When tetragonal ordered Ga₀.₂₅Al₀.₇₅As [P4̄m2] is calculated with PBEsol, the elastic constant C13 is 53.24 GPa, the elastic constant C33 is 107.9 GPa, the elastic constant C44 is 51.86 GPa, the Poisson's ratio (Hill average) is 0.263, the Vickers hardness (empirical estimate) is 6.081 GPa and the longitudinal speed of sound in a polycrystal is 5.538 km/s.